{"formula": "a-InZnO (In:Zn = 2:1)", "case": "In atom (with a share of the trapped electrons; neighbours O at 2.11, 2.17, 2.20, 2.27 and 2.34 Å; nearest metal In at 2.87 Å; 2.09 Å from the defect) at an O vacancy (charge 0; the missing O was bonded to 3 In; nearest metals In at 1.7 Å, In at 2.1 Å, In at 3.4 Å, In at 3.6 Å and In at 3.8 Å)", "xc": "HSE06 ΔSCF on r2SCAN geometries", "remark": "not checked against measurements; a learned potential made the glass; it may ionize in a larger cell", "In 3d binding energy relative to the average for indium in the defect-free film [eV]": -0.71}
{"formula": "amorphous In-Ga-Zn oxide (In:Ga:Zn = 3:2:1)", "case": "nearest metal to an H on metal at interstitial H (charge -1)", "xc": "HSE06 ΔSCF on r2SCAN geometries", "remark": "not checked against measurements; a learned potential made the glass; without the cell's charged background, about 0.2 eV higher per unit of positive charge; some sites aren't minima in HSE06; some sites include a lasting rearrangement of the glass; most sites probably have a lower form", "average In 3d binding energy shift for 16 sites occupied by In, with respect to the In average in the defect-free film [eV]": -0.10, "lowest In 3d binding energy shift among 16 In sites with respect to the In average in the defect-free film [eV]": -0.83, "In 3d binding energy minus its mean over In atoms in the defect-free film, highest of 16 sites where the atom in question is In [eV]": 0.37, "mean In 3d binding-energy shift of the 5 sites coordinated by 4 O and 1 H, referenced to the mean for In in the defect-free film [eV]": -0.18, "mean In 3d binding-energy shift of the 10 sites coordinated by 5 O and 1 H, referenced to the mean for In in the defect-free film [eV]": -0.03}
{"formula": "amorphous mixed oxide of indium, gallium and zinc in the atomic proportions 2:1:3", "case": "In atom (neighbours O at 2.18, 2.22, 2.22, 2.25 and 2.44 Å; H at 1.79 Å; nearest metal Zn at 3.00 Å; 1.79 Å from the defect) at an O vacancy holding one H (charge -1; as H on metal; the missing O was bonded to 3 In; nearest metals In at 2.1 Å, In at 2.6 Å, In at 2.6 Å, Ga at 2.6 Å and Ga at 3.1 Å)", "xc": "r2SCAN ΔSCF", "remark": "not checked against measurements; a learned potential made the glass; the structure isn't a minimum in HSE06; it may ionize in a larger cell; metals trap two of the electrons, and in HSE06 such forms are almost never as stable as charge +1; without the cell's charged background, about 0.2 eV higher per unit of positive charge", "In 3d binding energy relative to the average for indium in the defect-free film [eV]": 0.10}
{"formula": "amorphous In-Ga-Zn oxide (In:Ga:Zn = 10:1:1)", "case": "In atom (neighbours O at 2.07, 2.09, 2.13, 2.16 and 2.17 Å; nearest metal Zn at 3.21 Å; 2.67 Å from the defect) at interstitial H (charge +1; as a hydroxyl; nearest metals In at 2.7 Å, In at 2.7 Å, In at 2.9 Å, Zn at 3.1 Å and In at 3.1 Å)", "xc": "r2SCAN ΔSCF", "remark": "not checked against measurements; a learned potential made the glass; without the cell's charged background, about 0.2 eV higher per unit of positive charge", "In 3d binding energy relative to the average for indium in the defect-free film [eV]": 0.07}